DFT results

Within HSE06@PBE, the (100) face of orthorhombic GeSiO$_4$ (#31) (8.3 Å film) is found to have an electron affinity of 5.28 eV.

A neutral Ga monovacancy ($\mathrm{V_{Ga}}$) in cubic gallium monoarsenide (32-atom cell, Ga-rich) was studied in LDA (remark: doubtful: it includes the strain energy of another functional's geometry), where its formation energy equals 3.68 eV.

An In substitutional on Sn ($\mathrm{In_{Sn}}$) (next to 1 Ge and 3 Si) in trigonal Sn$_2$Ge$_5$Si (#156) (25% In) was studied in LDA (remark: doubtful: the smearing may have much effect on the result), where its net spin moment of the cell equals 0.113 μB and its largest spin moment on one atom equals 0.022 μB.

Within HSE06@PBE, the (100) surface of MgZn2Te3 (Imm2) (4.4 Å film) is found to have a calculated smallest direct gap of 3.375 eV.

The (110) surface of MnAu2Al (Fm-3m) (6.7 Å film) was studied in GGA-PBEsol, where its magnetic moment equals 1.03 μB per atom.

A (10-10) film of Co (about 11 Å thick, with Fe for the outermost Co) was studied in GGA-PBE, where its magnetic moment equals 1.85 μB per atom.

Within LDA, Pt on a lattice site ($\mathrm{Pt_{Rh}}$) in face-centered cubic elemental rhodium (1 in 27) (remark: doubtful: it includes the strain energy of another functional's geometry) is found to have a substitution energy of -0.06 eV.

Within PBE+D3(BJ), monoclinic TiVS$_4$ (#10) is found to have a magnetic moment of 0.08 μB per atom.

The (001) face of orthorhombic PtSn$_4$ (#68) (12.7 Å film) was studied in LDA, where its mean distance to the nearest neighbour equals 2.679 Å, its distance between the film's outermost nuclei equals 11.55 Å and its shortest distance between two atoms equals 2.614 Å.

Within RPBE, the (0001) surface of alpha-quartz SiO2 (P3121) (7.3 Å film) (remark: doubtful: it includes the strain energy of another functional's geometry) is found to have a surface energy of 2.07 J/m². Experiment gives SiO2 (quartz, P3121) a mean surface energy of 0.78 J/m² (powder).

The (11$\bar{2}$0) face of silver subfluoride (Ag$_2$F) (#164) (5.9 Å film) was studied in GGA-PBEsol, where its surface energy equals 0.81 J/m².

A neutral Mn antisite on the Cr site ($\mathrm{Mn_{Cr}}$) in joegoldsteinite (manganese thiochromite) (28-atom cell) was studied in GGA-PBE (remark: not the ground state), where its mean outward shift of the defect site's first shell of neighbours equals 0.028 Å and its largest shift of a host atom equals 0.029 Å.

Within r²SCAN, a 2D sheet of NbWS$_4$ is found to have a density of states within about 0.4 eV of the Fermi level of 0.405 states/eV per atom.

monoclinic MgCd$_4$Se$_5$ (#8) was studied in GGA-PBE, where its lattice constant a equals 7.545 Å, its lattice constant b equals 4.362 Å, its lattice constant c equals 17.93 Å, its density equals 4.937 g/cm³, its mean distance to the nearest neighbour equals 2.656 Å and its mean distance from Mg to its 4 nearest neighbours equals 2.620 Å.

The (0001) surface of hcp Ru (P63/mmc) (10.7 Å film) was studied in GGA-PBE, where its density of states within about 0.2 eV of the Fermi level equals 1.194 states/eV per atom.

Within AM05, monoclinic Hf$_3$VO$_8$ (#12) (remark: doubtful) is found to have a density of states within about 0.4 eV of the Fermi level of 0.284 states/eV per atom and a spin polarisation near the Fermi level of 99.05 %.

Within PBE+D3(BJ), Tl3Al3Se5Te (Cm) is found to have a lattice constant a of 20.19 Å, a lattice constant b of 3.965 Å and a lattice constant c of 9.488 Å.

Within HSE06@PBE, a 2D sheet of trigonal HfSn$_3$S$_8$ (#164) (2 layers) is found to have a calculated band gap of 1.81 eV.

The (11$\bar{2}$0) face of rhombohedral TlBiSeTe (#160) (6.6 Å film) was studied in HSE06@PBE, where its ionization energy equals 4.62 eV.

A 2D sheet of monoclinic Mg$_4$I$_5$Br$_3$ (#8) (2 layers) was studied in PBE+D3(BJ), where its calculated band gap equals 3.68 eV.

Within r²SCAN, rhombohedral PbCdSeTe (#160) is found to have a lattice constant a of 4.330 Å and a lattice constant c of 21.20 Å.

tetragonal plumbous oxide (PbO) (#129) was studied in LDA (remark: doubtful: it includes the strain energy of another functional's geometry), where its formation energy equals -1.33 eV per atom. In experiments on PbO (P4/nmm), the formation enthalpy is -219.2 kJ/mol, or -1.136 eV/atom (litharge, tetragonal, B10 type, 298 K).

The (110) face of monoclinic magnesium metavanadate (MgV$_2$O$_6$) (#12) (6.5 Å film) was studied in GGA-PBEsol, where its mean distance to the nearest neighbour equals 1.711 Å, its distance between the film's outermost nuclei equals 5.134 Å and its shortest distance between two atoms equals 1.629 Å.

The (110) face of 3C-carborundum (9.3 Å film, hydrogen-capped) was studied in GGA-PBE, where its surface energy relative to the bulk and H2 molecules equals -0.113 J/m².